Computed values

| crystal | symmetry | case | functional | result |
|---|---|---|---|---|
| K2Ag2SeTe | P4mm, #99 | +2.4% strain applied along the [001] axis | PET-OMat-S+D3(BJ) (machine-learned potential) | lowest optical phonon frequency at Γ (imaginary shown as negative) 35.52 cm^-1 |
| Mg2Zn3O5 | Imm2, #44 | - | PBEsol | lowest optical phonon frequency at Γ (imaginary shown as negative) 77.85 cm^-1 |
| bismuth sulfide iodide | Pnma, #62 | cell parameters taken from BiSBr | PBE+D3(BJ) | avg. NN distance rNN 2.822 Å; mean I-site bond distance (CN = 2) 3.197 Å |
| TiCuAl4 | Amm2 | +1% biaxial strain in the (001) plane | LDA | near-Fermi-level density of states (DOS, window half-width ≈ 0.2 eV) 0.336 states/eV per atom |